C [Fd-3m], As on C's site next to P on C's site by DFT-HSE06 (remark: As_C–P_C(0) is lower with its parts further apart) -> (0/1+) thermodynamic transition level above the valence band edge 3.61 eV, (0/1+) thermodynamic transition level below the conduction band edge 1.69 eV
Pb₄ZrTi₃O₁₂ [No. 107], Ti vacancy, 2a site at (0, 0, 0.77) by DFT-HSE06 -> (4-/0) thermodynamic transition level above the valence band edge 0.71 eV, (4-/0) thermodynamic transition level below the conduction band edge 2.62 eV
Cu₂SiTe₃ [No. 9], Si on the Cu site, 4a site at (0.01, 0.25, 0.5) by DFT-HSE06 (remark: further charges may be stable) -> (1-/1+) thermodynamic transition level above the valence band edge 0.58 eV, (1-/1+) thermodynamic transition level below the conduction band edge 0.29 eV
Heusler Ru₂TiSn [No. 225], interstitial H atom by DFT-HSE06 (remark: further charges may be stable) -> (0/1+) thermodynamic transition level above the valence band edge 0.32 eV, (0/1+) thermodynamic transition level below the conduction band edge 0.34 eV